Simulation summary

## β-Si3N4, germanium–silicon complex (Ge_{Si}–Si_{N}), charge state +2, Cs symmetry
HSE06 at r2SCAN's lattice results
mean distance from Si to 3 N neighbours (for the defect's Si): 1.704 Å

## clean (001) surface of monoclinic HfO2, ordered monolayer of the thiol C6HF5S (R-SH → RS* + H*, R = pentafluorophenyl, H* on a surface anion), 1.9 × 10¹⁴ molecules/cm², 1 per cell
rev-vdW-DF2 results
remark: this kind of calculation missed its lab check; such changes were mostly too negative; the surface may rebuild to a lower form; the reference surface relaxed to a lower form
change in work function on coating (the step in the vacuum level, with no band bending): 0.43 eV

## substitutional CH on the S site in freestanding single-layer 1T-ZrS2
dielectric-dependent range-separated hybrid r2SCAN results
remark: such values missed their lab check
transition level above valence band (+1/-1): 1.26 eV
transition level below conduction band (+1/-1): 1.60 eV
transition level relative to the vacuum level (+1/-1): -6.25 eV

## a 4-layer stack of GaS in AbbA BccB CaaC AccA stacking, sites lettered from the bottom, anions in capitals
DFT-LDA results
remark: not checked against measurements
valence band maximum relative to the vacuum above: -5.826 eV
conduction band minimum relative to the vacuum above: -4.221 eV

## cubic BN (F-43m) with C at 6.25% of the N positions and a dopant density of 5.3 × 10²¹ /cm³, periodic neutral impurities, r2SCAN lattice of the undoped host, spin-orbit coupling neglected
HSE06 on r2SCAN geometries results
remark: not checked against measurements; the mass is rough, as the band is strongly mixed
band velocity relative to the undoped band's (corrected for the array's band folding, at the Fermi surface): 1

## a-In–Ga–Zn–O with cation ratio In:Ga:Zn = 1:2:1, Ga atom (bonded to 4 O; 2.55 Å from the defect) at interstitial H (charge -1; as H on metal; nearest metals In at 1.7 Å, Ga at 1.8 Å, Ga at 2.5 Å, Zn at 3.1 Å and Ga at 3.4 Å)
r2SCAN meta-GGA results
remark: not checked against measurements; a learned potential made the glass; usually not the lowest form at this charge; includes a lasting rearrangement of the glass; without the cell's charged background, about 0.2 eV higher per unit of positive charge; with the core hole its sign may differ
initial-state Ga 1s binding-energy shift (relative to its element's mean in the defect-free film): -0.12 eV
initial-state Ga 1s binding-energy shift (relative to the same atom without the defect): -0.31 eV

## zinc-blende GaP in F-43m, Ti on Ga's site, charge -1, spin 1, about Td symmetry, nucleus: P with 3 Ga at 2.33 Å and 1 Ti at 2.45 Å, 2.45 Å from the atom with the most spin, mean of 4 alike
DD-PBE0 on HSE06 geometries results
net spin on the atom (in its Voronoi cell): 0.031 electrons

## Zn2SnO4 (P4122) with Ga on 12.5% of the Zn sites (3.1×10²¹ cm⁻³), periodic array of neutral dopants, site beside 6 O, at the undoped r2SCAN lattice, site symmetry 2
r2SCAN meta-GGA results
remark: not checked against measurements; another form is close in energy, and other methods may prefer it
lattice strain along c if the cell were freed: 0.487 %
lattice strain perpendicular to c if the cell were freed: 0.281 %
linear lattice strain per dopant density: 1.13 Å³
calculated change in the band gap from the dopants' lattice strain alone: -0.048 eV